formula  symmetry  method  theoretical smallest direct gap [eV]
Cu1 I5 Pb2  P3m1  DFT-HSE06  2.00